First-principles data

crystal, space group, functional, result
YbAuAl, "Pnma, No. 62", r²SCAN, intensity reflection coefficient at 450 nm 57 %; intensity reflection coefficient at 550 nm 56 %; intensity reflection coefficient at 633 nm 58 %; intensity reflection coefficient at 650 nm 58 %
BaSr2Sn3O9, "C2, No. 5", r²SCAN, average Bader volume of Ba 21.1 Å³; average Bader volume of Sr 16.4 Å³; average Bader volume of Sn 9.5 Å³; average Bader volume of O 13.4 Å³
Rb2UHfS6, "R-3m, No. 166", r2SCAN+rVV10, average Bader charge of Rb 0.85 e; average Bader charge of U 2.16 e; average Bader charge of Hf 2.22 e; average Bader charge of S -1.01 e
Sr2BiZrO6, P21/c, r²SCAN, ΔHf -2.74 eV atom⁻¹
Sr2Pt4CuSb3, "P-4m2, No. 115", r²SCAN, ωp 4.18 eV; rms electron group velocity at EF 6.23 ×10⁵ m/s; ρ·λ 18.1 ×10⁻¹⁶ Ω m²; lowest Drude plasma frequency 3.09 eV; largest principal value of ωp 4.63 eV; ρλ product along the best axis 14.6 ×10⁻¹⁶ Ω m²
LaHoS3, P21/m, r²SCAN, 5d orbital population per La atom (occupied states) 1.7; 4f orbital population per La atom (occupied states) 0.2; centroid of the occupied La 4f PDOS (E_VBM = 0) -1.71 eV; 5d orbital population per Ho atom (occupied states) 1.8; 3p orbital population per S atom (occupied states) 4.7; centroid of the occupied S 3p PDOS (E_VBM = 0) -2.14 eV
Ti3MnCu2Al3, "P-62m, No. 189", r²SCAN, CIE 1976 lightness 80; a* coordinate in CIELAB color space 1; CIE 1976 b* coordinate 6; CIELAB chroma 6
Y12Ni6Au, "Im-3, No. 204", r²SCAN, D(EF) with spin-orbit interaction 1.07 per eV per atom
MgHf2Rh2, "P4/mbm, No. 127", r²SCAN, "bare Drude plasma energy 3.90 eV; minimum principal-axis bare plasma energy ħω_p,min 3.28 eV; lowest plasmon energy ħω_pl 12.98 eV; solar absorptivity of the opaque material 45 %; T_vis of a 10 nm film 29 %; spectral width of the hyperbolic regime 0.00 eV"
C5H16NO5P, "P-1, No. 2", r2SCAN+rVV10, Pugh ratio (K/G) 2.60; longitudinal speed of sound 4.06 km s⁻¹; transverse elastic wave velocity vt 2.05 km s⁻¹; average sound velocity 2.30 km s⁻¹; Debye temperature θD 344 K; lower limit of lattice thermal conductivity 1.1 W/m-K
Sr2IrPd3Sn4, "P-4m2, No. 115", r²SCAN, elastic constant C11 120 GPa; elastic constant C12 48.1 GPa; elastic constant C13 78.7 GPa; elastic constant C33 123 GPa; elastic constant C44 29.4 GPa; elastic constant C66 12.0 GPa
Mn3AlTe6, "Pm, No. 6", r2SCAN+rVV10, elastic constant C44 7.8 GPa; elastic constant C55 4.5 GPa; elastic constant C66 18.4 GPa; elastic constant C15 -0.9 GPa; elastic constant C25 -1.1 GPa; elastic constant C35 -3.5 GPa